rhombohedral SnGeSi6 [R3m, No. 160], Vac_Ge (q = 0) center, 32-site supercell, all Δμ = 0 relative to the elemental phases by PBE → formation energy 2.35 eV
orthorhombic InSn [Cmme, No. 67] by PBE → volume 28.0 Å³/atom